Computed values

HSE06 gives ordered Zr1.5Ti0.5Ta3Si4 in P1 a calculated band gap of 0.00 eV.
LDA gives InAu2Sb in P4/mmm (+0.5% [100] uniaxial strain) a calculated band gap of 0.00 eV.
vdW-DF3-opt2 predicts that C6H14N2Te10 in P-1 has a calculated band gap of 0.85 eV.
rev-vdW-DF2 predicts that ordered TiNBr0.5I0.5 in Pmm2 has a calculated band gap of 0.00 eV.